[DFT (r2SCAN)] trigonal K2AuAs (P3121, No. 152): magnetic moment per atom = 0.00 Bohr magnetons per atom
[hybrid DFT (HSE06)] orthorhombic Cs2VAs2 (Ibam, No. 72): calculated energy gap = 0.86 eV
[DFT (r2SCAN)] cubic Ba2MgFeO6 (Fm-3m, No. 225): density = 5.93 g/cm^3, ΔE vs. competing phases = 51 meV per atom, cohesive energy of the solid = 5.05 eV per atom, density of states at the Fermi energy = 0.45 per eV per atom
[DFT (r2SCAN)] triclinic K2Si4S9 (P1, No. 1): cell volume per atom = 23.9 Å³ per atom